* Ce-Pd-Al-In compound CePd2Al2In6 [C2/m, No. 12]: rVV10 (remark: doubtful: it includes the strain energy of another functional's geometry) excess enthalpy over a mechanical mixture of C2/m CePd2Al8 and C2/m CePd2In8 26.36 meV per atom